First-principles data

| Formula | Space group | Functional | Electronic DOS in a window of about ±0.4 eV centered on the Fermi energy [states/eV per atom] |
|---|---|---|---|
| ScHfRuIr | Imm2 | HSE06 | 0.164 |